{"formula": "C8H12I2", "sg": "C2/c, monoclinic", "xc": "r2SCAN+rVV10", "formation energy per atom [eV atom⁻¹]": 0.0}
{"formula": "CaMn2Si4O12", "sg": "P1, triclinic", "xc": "r2SCAN+U", "formation energy per atom [eV atom⁻¹]": -2.9}
{"formula": "Li4PaS4", "sg": "C2/m", "xc": "r2SCAN meta-GGA", "formation energy per atom [eV atom⁻¹]": -1.6}
{"formula": "RbCeF5", "sg": "C2/c, monoclinic", "xc": "r2SCAN meta-GGA", "formation energy per atom [eV atom⁻¹]": -3.8}
{"formula": "Y4NiAu3", "sg": "Pmm2", "xc": "r2SCAN meta-GGA", "formation energy per atom [eV atom⁻¹]": -0.8}
{"formula": "Fe2RuIr6", "sg": "P-1", "xc": "r2SCAN meta-GGA", "formation energy per atom [eV atom⁻¹]": 0.0}
{"formula": "C3H10CdNO7P", "sg": "Cc, monoclinic", "xc": "r2SCAN+rVV10", "formation energy per atom [eV atom⁻¹]": -1.0}
{"formula": "Sc6TcO12", "sg": "R-3, rhombohedral", "xc": "r2SCAN meta-GGA", "formation energy per atom [eV atom⁻¹]": -3.3}